{"compound": "polar orthorhombic (Pca21) HfO2 with uncompensated vacancies on 3.12% of the O sites", "system": "(001) film at 0% biaxial strain, Hf32O62 cell", "method": "DFT (LDA)", "remark": "not checked against measurements", "unit-cell edge length a [angstrom]": 5.182, "b-axis lattice constant [angstrom]": 4.974, "c lattice parameter [angstrom]": 4.976}
{"compound": "reconstructed hydroxylated (0001) surface of hexagonal La2O3 with 7.5 of its OH groups per nm² replaced by bromine", "system": "reaction OH(surface) + 1/2 Br2(g) → Br(surface) + 1/2 O2(g) + 1/2 H2(g), 1.20 nm² cell", "method": "HSE06//r2SCAN+rVV10", "remark": "not checked against measurements; a rebuilt layer, which a real surface needn't reach", "coverage-averaged reaction energy, 0 → this coverage [eV]": 1.13}
{"compound": "hydroxylated monoclinic HfO2(-111) slab carrying 2.3 bridging and 2.3 terminal OH groups per square nanometer", "system": "band of the Hf-O stretch of OH bonded to two Hf (mixed with the skeletal bend at Hf bonded to three Cl and three O; one mode per cell) at the reacting site before the step O-HfCl3* + H2O → O-HfCl2(OH)* + HCl (earlier: HfCl4 binds at O-H and loses Cl as HCl), 1.3 nm² cell", "method": "rev-vdW-DF2", "remark": "such values missed their lab check in r2SCAN+rVV10; less sure, as it couples to atoms that were held", "harm. freq. [cm-1]": 420}
{"compound": "bare NiSi(010), in the setting Pnma, whose b is the shortest axis", "system": "O atom (in C5MoO5; bonded to C; one of 5 alike) of reacted Mo(CO)6 (split into C5MoO5 (on Ni and Si) and CO (on Ni)), coverage 0.89 per nm²", "method": "RPBE ΔSCF on r2SCAN+rVV10 geometries", "remark": "not checked against measurements; the thin slab distorts; the surface is metastable, as it has a lower form; other products may be lower; a charge-transfer final state, so the main line may lie higher", "O 1s binding energy plus the adsorbate-free surface's work function, minus the 1s binding energy of O bonded to C in gaseous hexacarbonylmolybdenum [eV]": -2.32}
{"compound": "β-SiC", "system": "O atom occupying a C lattice site (O_C), 3C polytype, charge +1, spin 1/2, about Td symmetry, nucleus: C with 4 Si at 1.88 to 1.89 Å, 3.59 Å from the atom with the most spin, mean of 6 alike", "method": "r2SCAN on HSE06 geometries", "remark": "the cell is far too small for this state", "atomic spin population (Voronoi partitioning) [electrons]": 0.003}
{"compound": "activated complex through which PtCl2(CO)2 and AlI3 exchange ligands in the gas phase to form PtClI(CO)2 and AlClI2", "system": "singlet path", "method": "ωB97X-D3(BJ)", "length of the forming Al–Cl bond [angstrom]": 2.23, "Mayer's bond order for the nascent aluminum-chlorine bond": 0.76}
{"compound": "Si3Ge (P-4m2) with Bi on 0.694% of the Si sites (2.5×10²⁰ cm⁻³)", "system": "ordered alloy, periodic array of neutral dopants, site beside 2 Si and 2 Ge, at the undoped r2SCAN lattice, site symmetry mm2, no spin-orbit coupling", "method": "TASK on r2SCAN geometries", "remark": "not checked against measurements; another form is close in energy, and other methods may prefer it", "number of conduction electrons per impurity atom": 1}
{"compound": "WO3", "space_group": "P2_1/c", "system": "K in an interstitial position (K_i)", "method": "DD-RSH-CAM", "remark": "a lower state may be missing; a less sure level; this method missed its lab check", "trap level Et − Ev (+/0) [eV]": 3.42, "trap depth Ec − Et (+/0) [eV]": 0.47}
{"compound": "WC", "space_group": "P-6m2", "system": "S randomly substituted for C, 2.9 per 100 lattice sites, or 6% of the C sites", "method": "r2SCAN on PBEsol geometries", "density of states at the Fermi level [states/(eV atom)]": 0.10}
{"compound": "(110) face of silicon in which every outermost atom carries one hydrogen atom", "system": "reaction Si-H* + PH3 → Si-PH2* + H2, 1.25 nm² cell", "method": "r2SCAN+rVV10", "remark": "not checked against measurements", "final-state energy with products adsorbed, relative to reactants at infinite separation [eV]": -0.19, "reaction energy between isolated reactants and isolated products [eV]": -0.17, "desorption energy of the gaseous by-product [eV]": 0.03}
{"compound": "bilayer of WSSe (S-W-Se from the bottom) on WSSe (Se-W-S from the bottom) sliding from AbA BcB to AbA CaC stacking", "system": "sites lettered from the bottom, anions in capitals", "method": "r2SCAN+rVV10", "remark": "not checked against measurements", "a (constrained to the monolayer lattice constant aML) [angstrom]": 3.237, "magnitude of the electrostatic potential step across a lone WSSe layer on this lattice [V]": 0.716, "change in the vacuum-to-vacuum electric potential difference, top minus bottom [mV]": 126.5, "switchable 2D polarisation (half the magnitude of the change in vertical dipole per unit area) [pC/m]": 0.560, "interlayer binding energy [meV/Å^2]": 21.63, "interlayer sliding barrier [meV per unit cell]": 15.25}
{"compound": "Mg in place of one Si atom 3.0 Å below the Co/Si-terminated CoSi(100) surface", "method": "RPBE on rescaled rev-vdW-DF2 geometries", "remark": "the same calculation in rev-vdW-DF2 missed its lab check on pure metals", "ΔE_seg (this site minus the equivalent site at 4.4 Å depth) [eV]": 0.00}
{"compound": "(101) surface of α-cristobalite SiO2 with 4.9 Q³ silanols/nm²", "system": "band of the O-H stretch of hydrogen-bonded OH bonded to Si (one mode per cell) at the reacting site after the step Hf-O-H* + ZrCl4 → Hf-O-ZrCl3* + HCl (earlier: HfCl4 binds at O-H and loses Cl as HCl, then H2O replaces the grafted group's Cl with OH, releasing HCl (three times)), 1.6 nm² cell", "method": "rev-vdW-DF2", "remark": "the product may have lower forms", "d_avg of the bonds involved in the stretching mode [angstrom]": 0.986}
{"compound": "a-InGaZnO4 obtained at a quenching rate of 270 K ps⁻¹", "system": "In atom (bonded to 5 O at 2.08 to 2.21 Å), defect-free, quenched sample 1", "method": "DFT-r2SCAN", "remark": "such values missed their lab check, which had only other elements; a learned potential made the glass", "C_Q(¹¹⁵In) [MHz]": 184, "quadrupolar asymmetry parameter ηQ": 0.54}
{"compound": "polar orthorhombic HfO2 containing Sn on 3.12% of cation sites and uncompensated V_O on 1.56% of O sites", "system": "stress-free, one quasi-random Hf31SnO63 cell", "method": "DFT-r2SCAN", "remark": "not checked against measurements", "orientationally averaged static dielectric constant, clamped cell": 22.2, "mean electronic dielectric constant": 4.80, "static relative permittivity εr along the long axis a at constant strain": 19.7, "constant-strain static dielectric constant, b-axis component": 23.8, "εc at fixed strain (static, polar axis)": 23.0}
{"compound": "the gas-phase ion-pair formation e⁻ + ScCl2(NHMe) → ScCl2⁻ + NHMe⁺ (rearranged) + e⁻", "method": "r2SCAN-D4//ωB97X-D3(BJ)", "remark": "not checked against measurements", "0 K thermochemical threshold energy [eV]": 8.79}
{"compound": "gas-phase dissociative ionization e⁻ + MgEtCl → MgEt⁺ + Cl + 2 e⁻", "method": "CCSD(T)//ωB97X-D3(BJ)", "remark": "not checked against measurements", "0 K thermochemical threshold energy [eV]": 11.29}
{"compound": "splitting of chemisorbed Al(CH3)2I into adsorbed Al(CH3)2 and an iodine adatom on Al-terminated Al3Ta(110)", "method": "harmonic transition-state theory on RPBE//rev-vdW-DF2", "log10 of the forward rate coefficient in s⁻¹ at 200 °C": 9.2, "log10 of the forward rate coefficient in s⁻¹ at 300 °C": 9.7, "log10 of the forward rate coefficient in s⁻¹ at 400 °C": 10.0, "lg(k_rev/s⁻¹) at 300 °C, site-normalised, unit coverages": 10.0, "base-10 logarithm of the reactive sticking coefficient at 300 °C": -3.2}
{"compound": "breakdown of CH3OH* into CH3* and OH* on an Mo(110) surface carrying a preadsorbed F layer of 10.7 atoms per nm²", "system": "1.12 nm² cell", "method": "optB88-vdW//rev-vdW-DF2", "remark": "the same calculation in rev-vdW-DF2 missed its lab check on clean surfaces' barriers; the layer has a lower arrangement that the search missed; counts from the reactant's rearranged layer; the top may be too high, as its layer is in a higher form than the reactant's; any barrier to entering the layer is left out", "ETS − E(gas-phase reactant) [eV]": 0.11}
{"compound": "Hf2CuSi4", "space_group": "Cmcm", "system": "r2SCAN structure, axes c < a < b", "method": "LAK + Boltzmann transport with a constant relaxation time", "remark": "the same calculation in r2SCAN missed its lab check on Hall coefficients for a constant mean free path; a component's sign depends on the scattering that is assumed; so anisotropic that a polycrystal's value can lie far from the mean", "ordinary low-field Hall coefficient RH for B ∥ a at 295 K (negative for electrons) [×10⁻¹⁰ m³/C]": 8.12, "weak-field ordinary Hall coefficient at 295 K with the magnetic field along the b axis [×10⁻¹⁰ m³/C]": -1.12, "ordinary weak-field Hall coefficient at 295 K with the field along the c axis (negative for electron-like carriers) [×10⁻¹⁰ m³/C]": 8.54, "ordinary ⟨RH⟩ (295 K, B → 0, orientation average) [×10⁻¹⁰ m³/C]": 5.18}
{"compound": "amorphous In-Ga-Zn oxide (In:Ga:Zn = 4:2:3)", "system": "H atom (neighbours Zn at 1.72 Å (which has 4 O), In at 2.38 Å (5 O); nearest O at 2.33 and 2.63 Å) with the most spin in its sphere at interstitial H (charge 0; as H on metal; nearest metals Zn at 1.7 Å, In at 2.4 Å, Zn at 3.0 Å, In at 3.2 Å and Zn at 3.2 Å)", "method": "HSE06 on r2SCAN geometries", "remark": "a learned potential made the glass; the structure isn't a minimum in HSE06; this form is never the stable one in HSE06", "Ns↑ − Ns↓ in the atom's PAW sphere [electrons]": 0.248}
{"compound": "cleavage of the Sn–O bond by NH3 in water for the Sn(OH)3-OSn(OH)3 cluster model of SnO2", "system": "3 further explicit waters, etchant at 1 mol/L, a path on which the metal first binds the new group", "method": "r2SCAN-D4/SMD//B3LYP-D4", "remark": "this method missed its lab check; includes the metal's uptake of water; the metal may hold too few waters; forms with a further bridge, which can be much lower, were left out", "ΔG of the reactant complex vs. separated reactants (25 °C) [kJ mol⁻¹]": -107.1, "Gibbs energy of activation Δ‡G for TS1 measured from the isolated reactants (formation of the Sn-N bond, 25 °C) [kJ mol⁻¹]": -65.7, "free energy at 25 °C of the intermediate with the bond unbroken and a new non-aqua ligand on the metal centre, relative to the isolated reactants [kJ mol⁻¹]": -137.0, "Gibbs free energy of TS2 (Sn–O bond cleavage) relative to the separated reactants at 25 °C [kJ mol⁻¹]": -78.7, "G(product complex) − G(separated reactants) at 25 °C [kJ mol⁻¹]": -85.7}
{"compound": "gas-phase fragmentation of the SiOBr2⁻ anion to SiOBr⁻ and atomic bromine", "method": "ωB97M-V//ωB97X-D3(BJ)", "remark": "not checked against measurements", "dissociation energy at 0 K [eV]": 2.10}
{"compound": "IrAl3", "space_group": "P6_3/mmc", "method": "RPBE//rev-vdW-DF2", "heat of formation at 298 K from harmonic phonons [eV/atom]": -0.646}
{"compound": "zinc-blende GaAs", "space_group": "F-43m", "system": "Cu on Ga's site, charge -2, atom: As with 1 Cu at 2.36 Å and 3 Ga at 2.42 Å, 2.4 Å from the defect", "method": "DFT-r2SCAN", "ground-state Bader charge of As [e]": -0.59, "change in As Bader charge relative to the perfect crystal [e]": 0.08}
{"compound": "amorphous oxide with a metal composition of In:Ga:Zn = 3:2:1", "system": "O atom (bonded to 3 In and 1 Zn; 3.39 Å from the defect) at an O vacancy holding one H (charge +1; as H on metal; the missing O was bonded to 2 In and 2 Ga; nearest metals Ga at 2.1 Å, In at 2.2 Å, In at 2.2 Å, Ga at 2.4 Å and In at 3.5 Å)", "method": "LAK on r2SCAN geometries", "remark": "such values missed their lab check; a learned potential made the glass", "¹⁷O quadrupolar coupling constant C_Q [MHz]": 3.56}
{"compound": "beta-Ga2O3", "space_group": "C2/m", "system": "vacancy on O's site, fourfold O site, neutral, averaged over directions", "method": "HSE06 (partly with r2SCAN force constants) + T-matrix and Boltzmann transport", "remark": "the same calculation in r2SCAN missed its lab check; a lower structure may have been missed; this charge state may not be the stable one", "phononic thermal conductivity at 300 K with 1 × 10¹⁷ defects per cubic centimeter [W m⁻¹ K⁻¹]": 16.2, "phonon thermal conductivity at 300 K and a defect density of 1 × 10¹⁸ cm⁻³ [W m⁻¹ K⁻¹]": 16.2, "lattice thermal conductivity at 300 K for a defect concentration of 1 × 10¹⁹ cm⁻³ [W m⁻¹ K⁻¹]": 15.9, "lattice thermal conductivity κL (300 K, 1e20 defects/cm³) [W m⁻¹ K⁻¹]": 13.7, "phononic thermal conductivity at 300 K with 1 × 10²¹ defects per cubic centimetre [W m⁻¹ K⁻¹]": 8.17}
{"compound": "HfZrO4", "space_group": "Pc", "system": "oxygen–zirconium divacancy (Vac_O–Vac_Zr), polar orthorhombic phase, Hf and Zr in alternate (001) planes, charge -1, spin 1/2, on the O site with 1 Hf and 2 Zr at a mean 2.11 Å, about C1 symmetry, nucleus: Hf with 7 O at 2.04 to 2.26 Å, 2.09 Å from the atom with the most spin", "method": "r2SCAN on HSE06 geometries", "remark": "this charge is never the stable one", "atomic spin population (Voronoi partitioning) [electrons]": -0.013}
{"compound": "w-AlN", "system": "Hf atom occupying an Al lattice site (Hf_Al), charge +1, no free-carrier scattering, 1e20 defects/cm³", "method": "HSE06 (partly with r2SCAN force constants) + T-matrix and Boltzmann transport", "remark": "the same calculation in r2SCAN missed its lab check on dopants that give free carriers; the defect's scattering is probably a little low", "lattice thermal conductivity perpendicular to the c axis at 300 K [W m⁻¹ K⁻¹]": 111, "lattice thermal conductivity along the c axis at 300 K [W m⁻¹ K⁻¹]": 116}
{"compound": "wurtzite InN", "space_group": "P6_3mc", "system": "Na in an interstitial position (Na_i)", "method": "DD-RSH-CAM", "distance between Na and its nearest neighbor N in the +1 charge state [angstrom]": 2.27}
{"compound": "CuAl", "space_group": "C2/m", "system": "Cu_Al-V_Al pair, cell with β = 125°", "method": "RPBE", "remark": "the same calculation in r2SCAN missed its lab check on diffusion in compounds; its lowest form is Cu vacancy plus 2 × Cu on Al's site; a lower path may exist", "activation energy for migration along [100] [eV]": 1.33, "Ea for diffusion ∥ a, including the formation energy, stoichiometric material at 300 °C [eV]": 2.44, "migration energy along a, referenced to the lowest-energy metastable state on the migration path [eV]": 1.18, "migration energy Em (∥ b) [eV]": 1.05, "b-axis diffusion activation energy, E_f + Em, stoichiometric crystal at 300 °C [eV]": 2.15, "activated-state energy for defect transport in the b direction, measured from the unreconstructed structure [eV]": 0.90}
{"compound": "hydroxylated monoclinic ZrO2(-111) facet bearing 4.5 bridging OH groups per square nanometer", "system": "reaction C4H12NOSi* + H2O → C4H13NOSi + OH* at a full inhibitor layer of bis(dimethylamino)dimethylsilane (bound by SiMe2(NMe2)2 + H* → SiC4H12N* + C2H7N; 2.3 per nm²), 1.33 nm² cell", "method": "ωB97M-V//r2SCAN+rVV10", "remark": "r2SCAN+rVV10 missed its lab check on layers' densities and losses", "final-state energy with products adsorbed, relative to reactants at infinite separation [eV]": -0.14, "reaction energy between isolated reactants and isolated products [eV]": 1.37, "desorption energy of the gaseous by-product [eV]": 1.52}